HSE06 run on C (Fd-3m), Zn substitutional, charge -1, spin 1/2, about C3v symmetry, nucleus: C with 3 C at 1.49 to 1.51 Å and 1 Zn at 1.78 Å, 2.93 Å from the atom with the most spin, mean of 3 alike finished: isotropic ¹³C hyperfine coupling a = 6.11 MHz, axial ¹³C hyperfine coupling b (A∥ = a + 2b) = 6.25 MHz, net spin on the atom (in its Voronoi cell) = 0.047 electrons, net s spin on the atom (in its PAW sphere) = 0.002 electrons, net p spin on the atom (in its PAW sphere) = 0.031 electrons
r2SCAN on HSE06 geometries run on 4H-SiC, C antisite on the Si site complexed with C-site Cl, 4H polytype, charge +2, spin 1/2, on the hexagonal site of Si and the quasi-cubic site of C, about Cs symmetry, nucleus: C with 3 C at 1.56 to 1.57 Å, part of the defect and with the most spin (remark: in a test radical the isotropic part was over 25% off the all-electron value) finished: isotropic ¹³C hyperfine coupling a = 158 MHz, axial ¹³C hyperfine coupling b (A∥ = a + 2b) = 64.7 MHz